Calculated properties

h-boron nitride in P6_3/mmc, complex of a N-on-B antisite and Be replacing B, at the measured lattice, charge 0, spin 1/2, about Cs symmetry, nucleus: B with 3 N at 1.43 to 1.46 Å, 2.48 Å from the atom with the most spin
functional: DD-PBE0 on HSE06 geometries
isotropic hyperfine parameter a for ¹¹B: -3.90 MHz
¹¹B anisotropic hyperfine constant b (A∥ = a + 2b): -1.66 MHz
nuclear quadrupole coupling constant of ¹¹B: 3.40 MHz
spin-up minus spin-down electron count in the atom's Voronoi cell: 0.032 electrons